Calculated properties

| compound | space group | functional | result |
|---|---|---|---|
| CaTc2O8 | P-3m1 | r²SCAN + SOC | r2SCAN+SOC band gap 3.53 eV |
| Ba2CaPd2 | Immm, #71 | r2SCAN | unscreened Drude plasma energy 2.89 eV; lowest principal unscreened plasma frequency 2.47 eV; lowest bulk plasmon energy 5.35 eV; plasmonic quality factor −ε1/ε2 at 633 nm 0.08; solar-weighted absorptance of an optically thick sample 50 %; daylight transmittance of a 10 nm film 41 % |
| Sc2Cu3Ga | R-3m, #166 | r2SCAN | Ga 4p PDOS per atom integrated over occupied states 3.0; occupied Ga 4p band center relative to the Fermi level -3.16 eV |
| Li6Ac2O5(O2) | P-1 | r2SCAN | average partial charge on lithium by Bader partitioning 0.88 e; average partial charge on actinium by Bader partitioning 2.21 e; average partial charge on oxygen by Bader partitioning -1.38 e |